B2GP-PLYP-D3(BJ)//ωB97X-D3(BJ) gives gaseous Si(SH)2 (name: bis(sulfanyl)silicon) (remark: not checked against measurements) a vertical ionisation energy (VIE) of 8.97 eV, an adiabatic ionization energy of 8.59 eV, an electron affinity at the fixed neutral geometry of 0.34 eV, an AEA of 0.68 eV and a negative-ion vertical detachment energy of 1.28 eV. B2GP-PLYP-D3(BJ)//ωB97X-D3(BJ) gives gaseous Ge(OMe)4 (name: tetramethoxygermane) (remark: not checked against measurements) a vertical ionisation energy (VIE) of 10.36 eV, an adiabatic ionization energy of 9.58 eV, an AEA of -0.11 eV and a negative-ion vertical detachment energy of 1.91 eV. ωB97M-V//ωB97X-D3(BJ) predicts that gaseous RhBr(CO) (name: bromo(carbonyl)rhodium) (remark: not checked against measurements) has a vertical ionisation energy (VIE) of 9.16 eV, an adiabatic ionization energy of 8.93 eV, an electron affinity at the fixed neutral geometry of 2.64 eV, an AEA of 2.79 eV and a negative-ion vertical detachment energy of 2.99 eV. ωB97M-V//ωB97X-D3(BJ) predicts that gaseous n-C3F7OCF=CF2 (name: perfluoro(propyl vinyl ether)) has a vertical ionisation energy (VIE) of 10.40 eV, an adiabatic ionization energy of 9.38 eV and an AEA of 0.43 eV. r2SCAN-D4//ωB97X-D3(BJ) gives gaseous Cu(dmap)2 (name: bis(1-dimethylamino-2-propoxo)copper) (remark: not checked against measurements) a vertical ionisation energy (VIE) of 6.31 eV, an adiabatic ionization energy of 5.99 eV and an electron affinity (adiabatic, anion rearranged) of 0.70 eV. CCSD(T)//ωB97X-D3(BJ) predicts that gaseous HfCl2(NMe2) (name: dichloro(dimethylamido)hafnium) (remark: not checked against measurements) has a vertical ionisation energy (VIE) of 6.96 eV, an adiabatic ionization energy of 6.82 eV, an electron affinity at the fixed neutral geometry of 0.89 eV, an AEA of 0.97 eV and a negative-ion vertical detachment energy of 1.11 eV. B2GP-PLYP-D3(BJ)//ωB97X-D3(BJ) gives gaseous Al(OAc)3 (name: tris(acetato)aluminium) (remark: not checked against measurements; an electronic state is unsure) a vertical ionisation energy (VIE) of 11.12 eV. r2SCAN-D4//ωB97X-D3(BJ) predicts that gaseous SiHClBr (name: bromochlorosilyl radical) (remark: not checked against measurements) has a vertical ionisation energy (VIE) of 8.83 eV, an electron affinity at the fixed neutral geometry of 1.36 eV, an AEA of 2.25 eV and a negative-ion vertical detachment energy of 2.91 eV. B2GP-PLYP-D3(BJ)//ωB97X-D3(BJ) gives gaseous ZrCl2(OtBu) (name: (tert-butoxo)dichlorozirconium) (remark: not checked against measurements) a vertical ionisation energy (VIE) of 7.12 eV, an adiabatic ionization energy of 6.87 eV, an electron affinity at the fixed neutral geometry of 0.82 eV, an AEA of 0.89 eV and a negative-ion vertical detachment energy of 0.95 eV. r2SCAN-D4//ωB97X-D3(BJ) gives gaseous SiCl (name: chlorosilylidyne radical) (remark: not checked against measurements) a vertical ionisation energy (VIE) of 7.58 eV, an electron affinity at the fixed neutral geometry of 1.21 eV and a negative-ion vertical detachment energy of 1.52 eV. ωB97M-V//ωB97X-D3(BJ) predicts that gaseous SnMe3(CF3) (name: trimethyl(trifluoromethyl)tin) (remark: not checked against measurements) has a vertical ionisation energy (VIE) of 10.31 eV and an adiabatic ionization energy of 9.07 eV. B2GP-PLYP-D3(BJ)//ωB97X-D3(BJ) gives gaseous TiF3(NH2) (name: amidotrifluorotitanium) (remark: not checked against measurements) a vertical ionisation energy (VIE) of 10.86 eV, an adiabatic ionization energy of 10.10 eV, an electron affinity at the fixed neutral geometry of 0.29 eV, an AEA of 1.14 eV and a negative-ion vertical detachment energy of 1.84 eV. PBE0-D3(BJ)//ωB97X-D3(BJ) predicts that gaseous Nb(SH)3 (name: tris(sulfanyl)niobium) (remark: not checked against measurements; the neutral has a lower form) has a vertical ionisation energy (VIE) of 7.81 eV, an adiabatic ionization energy of 7.37 eV, an electron affinity at the fixed neutral geometry of 1.30 eV and an electron affinity (adiabatic, anion rearranged) of 3.02 eV. ωB97M-V//ωB97X-D3(BJ) predicts that gaseous NiH (name: nickel monohydride) (remark: not checked against measurements) has a vertical ionisation energy (VIE) of 8.58 eV, an adiabatic ionization energy of 8.58 eV and an electron affinity at the fixed neutral geometry of 0.30 eV. r2SCAN-D4//ωB97X-D3(BJ) predicts that gaseous ZrCl4(OMe2) (name: tetrachloro(dimethyl ether)zirconium) (remark: not checked against measurements) has a vertical ionisation energy (VIE) of 10.14 eV, an adiabatic ionization energy of 9.58 eV, an electron affinity at the fixed neutral geometry of 0.71 eV, an AEA of 1.14 eV and a negative-ion vertical detachment energy of 1.44 eV. ωB97M-V//ωB97X-D3(BJ) predicts that gaseous Ta(NtBu)Cl (name: (tert-butylimido)chlorotantalum) (remark: not checked against measurements; spin-contaminated) has a vertical ionisation energy (VIE) of 7.18 eV, an adiabatic ionization energy of 6.97 eV, an electron affinity at the fixed neutral geometry of 1.36 eV, an AEA of 1.77 eV and a negative-ion vertical detachment energy of 1.98 eV.